Within r2SCAN+rVV10, Ca2GeTe3 (Immm) is found to have an absolute value of the nuclear quadrupole coupling constant of germanium of 2.39 MHz and a highest Ge NQR frequency of 0.370 MHz. Within r2SCAN+rVV10, GdCsSeS (P6₃mc) is found to have an absolute value of the nuclear quadrupole coupling constant of sulfur of 0.582 MHz and a highest S NQR frequency of 0.291 MHz. the tantalum copper germanide Ta₄CuGe (I422) was studied in r2SCAN, where its absolute value of the nuclear quadrupole coupling constant of copper equals 18.8 MHz, its highest Cu NQR frequency equals 9.42 MHz, its Ge-site V_zz equals 5.50 ×10²¹ V/m², its Ge-site field-gradient asymmetry parameter equals 0.00, its absolute value of the nuclear quadrupole coupling constant of germanium equals 26.1 MHz and its highest Ge NQR frequency equals 4.34 MHz. Be3Mn4Si3O12Se (P-43n) was studied in r2SCAN+U, where its absolute value of the nuclear quadrupole coupling constant of manganese equals 1.55 MHz, its highest Mn NQR frequency equals 0.465 MHz, its Si-site V_zz equals 0.43 ×10²¹ V/m², its Si-site field-gradient asymmetry parameter equals 0.00, its O-site V_zz equals -4.74 ×10²¹ V/m² and its O-site field-gradient asymmetry parameter equals 0.96. TaNb3Ni2 (Fmm2) was studied in r2SCAN, where its absolute value of the nuclear quadrupole coupling constant of nickel equals 9.10 MHz and its highest Ni NQR frequency equals 4.55 MHz. Pd4Pt5Al4 (I4/m) was studied in r2SCAN, where its absolute value of the nuclear quadrupole coupling constant of aluminum equals 4.69 MHz and its highest Al NQR frequency equals 1.37 MHz. Within r2SCAN, Pd₅Ga₂Al intermetallic (Pbam) is found to have an absolute value of the nuclear quadrupole coupling constant of aluminum of 6.71 MHz and a highest Al NQR frequency of 1.81 MHz. Ca2PdAg (P4/mmm) was studied in r2SCAN, where its absolute value of the nuclear quadrupole coupling constant of palladium equals 5.52 MHz, its highest Pd NQR frequency equals 1.65 MHz, its Ag-site V_zz equals 0.59 ×10²¹ V/m² and its Ag-site field-gradient asymmetry parameter equals 0.00. the strontium rhodium zinc antimonide Sr₂Rh₄ZnSb₃ (P4̄m2) was studied in r2SCAN, where its absolute value of the nuclear quadrupole coupling constant of zinc equals 6.38 MHz and its highest Zn NQR frequency equals 1.91 MHz. Within r2SCAN, Ru₂EuGeAs (I4mm) is found to have an absolute value of the nuclear quadrupole coupling constant of ruthenium of 33.8 MHz, a highest Ru NQR frequency of 9.96 MHz, a Ge-site V_zz of 10.5 ×10²¹ V/m², a Ge-site field-gradient asymmetry parameter of 0.00, an absolute value of the nuclear quadrupole coupling constant of germanium of 49.8 MHz and a highest Ge NQR frequency of 8.29 MHz. Within r2SCAN+rVV10, sulphuryl fluoride (P4₁2₁2) is found to have an absolute value of the nuclear quadrupole coupling constant of oxygen of 7.42 MHz, a highest O NQR frequency of 2.21 MHz, a F-site V_zz of 25.1 ×10²¹ V/m² and a F-site field-gradient asymmetry parameter of 0.09. Within r2SCAN+rVV10, cubic nitrogen tetroxide is found to have an absolute value of the nuclear quadrupole coupling constant of oxygen of 11.3 MHz and a highest O NQR frequency of 3.12 MHz.